Calculated properties

r2SCAN+rVV10 run on (2×1) Ge(100) with one hydrogen atom chemisorbed on each atom of the surface dimers, etch step F2(g) → 2 F (together on a further Ge), with the surface's Ge-Ge parted (the first reaction of F2 near the Ge-Ge dimer bond of (*Ge)2(*GeH)GeF), periodic slab with a lateral area of 1.28 nm² (remark: a state is metallic, and so sensitive to the k-mesh; a state may be no true minimum; a structure isn't fully relaxed) finished: zero-point contribution to the adsorption energy of the reactant = 0 eV
r2SCAN+rVV10 run on 4H-SiC(000-1), with one H on each top C atom, etch step (*Si)3CH + Br(g) → (*Si)3C• + HBr(g) (Br• taking H), 0.98 nm² cell (remark: on the hexagonally stacked one of this polytype's two terraces; the gas has taken charge in one state, which semilocal DFT tends to put too low; without the halogen atom's spin-orbit coupling) finished: zero-point energy contribution to the adsorption energy prior to reaction = -0.01 eV
r2SCAN+rVV10 run on dimerized Si(100)-(2×1), θ(H) = 1 ML, one H on every dimer atom, reaction Si-H* + Co(iPr-amd)2 → Si-Co(iPr-amd)* + HiPr-amd (ligand exchange on a hydrogen-ended surface; iPr-amd = N,N'-diisopropylacetamidinato), 1.18 nm² slab cell (remark: a structure isn't fully relaxed) finished: ZPE contribution to the adsorption energy of the precursor state before reaction = 0.00 eV, ZPE correction to the reaction energy, separated reactants → separated products = 0.12 eV